Simulation summary

Crystal; Space group; Method; Result
Nb5Se2; I4/mmm; optB88-vdW; density of states within about 0.2 eV of the Fermi level 0.797 states/eV per atom
monoclinic Ag2CdSiSe2Te2; Pm; r2SCAN; energy relative to the Fmm2 order -1.905 meV/atom